Simulation summary

r²SCAN gives ZnZr4N3 (P63/mmc) a states at the Fermi level per eV per atom of its element (Zn 3d) of 0.027, a states at the Fermi level per eV per atom of its element (Zr 4d) of 0.65 and a states at the Fermi level per eV per atom of its element (N 2p) of 0.084.
r²SCAN gives V6Ru5Rh (C2/m) a states at the Fermi level per eV per atom of its element (V 3d) of 0.74, a states at the Fermi level per eV per atom of its element (Ru 4d) of 0.22 and a states at the Fermi level per eV per atom of its element (Rh 4d) of 0.53.
r²SCAN gives Ca2PdInO6 (P21/c) a states at the Fermi level per eV per atom of its element (Ca 3d) of 0.052, a states at the Fermi level per eV per atom of its element (Pd 4d) of 1.09, a states at the Fermi level per eV per atom of its element (In 5s) of 0.008, a states at the Fermi level per eV per atom of its element (In 5p) of 0.016 and a states at the Fermi level per eV per atom of its element (O 2p) of 0.56.
r²SCAN gives VFe5Pt6 (Cmmm) a states at the Fermi level per eV per atom of its element (V 3d) of 0.66, a states at the Fermi level per eV per atom of its element (Fe 3d) of 0.65 and a states at the Fermi level per eV per atom of its element (Pt 5d) of 0.20.
r²SCAN predicts that LiPaU2S4 (P2/m) has a states at the Fermi level per eV per atom of its element (Pa 6d) of 0.35, a states at the Fermi level per eV per atom of its element (Pa 5f) of 1.86, a states at the Fermi level per eV per atom of its element (U 6d) of 0.51, a states at the Fermi level per eV per atom of its element (U 5f) of 0.75 and a states at the Fermi level per eV per atom of its element (S 3p) of 0.047.
r²SCAN predicts that YAu6In2 (C2/m) has a states at the Fermi level per eV per atom of its element (Y 4d) of 0.47, a states at the Fermi level per eV per atom of its element (Au 5d) of 0.086, a states at the Fermi level per eV per atom of its element (In 5s) of 0.17 and a states at the Fermi level per eV per atom of its element (In 5p) of 0.31.
r²SCAN predicts that PdSnAs2 (C2/m) has a states at the Fermi level per eV per atom of its element (Pd 4d) of 0.14, a states at the Fermi level per eV per atom of its element (Sn 5s) of 0.083, a states at the Fermi level per eV per atom of its element (Sn 5p) of 0.30, a states at the Fermi level per eV per atom of its element (As 4s) of 0.025 and a states at the Fermi level per eV per atom of its element (As 4p) of 0.27.
r²SCAN gives Fe2Zn (I41/amd) a states at the Fermi level per eV per atom of its element (Fe 3d) of 0.45 and a states at the Fermi level per eV per atom of its element (Zn 3d) of 0.010.
r²SCAN gives Sr2Pd3AuGe4 (P-4m2) a states at the Fermi level per eV per atom of its element (Sr 4d) of 0.40, a states at the Fermi level per eV per atom of its element (Pd 4d) of 0.27, a states at the Fermi level per eV per atom of its element (Au 5d) of 0.14, a states at the Fermi level per eV per atom of its element (Ge 4s) of 0.054 and a states at the Fermi level per eV per atom of its element (Ge 4p) of 0.51.
r2SCAN+rVV10 predicts that CuGaTiTe3 (P21/m) has a states at the Fermi level per eV per atom of its element (Cu 3d) of 0.010, a states at the Fermi level per eV per atom of its element (Ga 4s) of 0.021, a states at the Fermi level per eV per atom of its element (Ga 4p) of 0.020, a states at the Fermi level per eV per atom of its element (Ti 3d) of 0.44, a states at the Fermi level per eV per atom of its element (Te 5s) of 0.002 and a states at the Fermi level per eV per atom of its element (Te 5p) of 0.029.
r²SCAN predicts that Mg4AuZn (I422) has a states at the Fermi level per eV per atom of its element (Au 5d) of 0.042 and a states at the Fermi level per eV per atom of its element (Zn 3d) of 0.006.
r²SCAN predicts that CrMnRu2 (Amm2) has a states at the Fermi level per eV per atom of its element (Cr 3d) of 0.47, a states at the Fermi level per eV per atom of its element (Mn 3d) of 0.38 and a states at the Fermi level per eV per atom of its element (Ru 4d) of 0.74.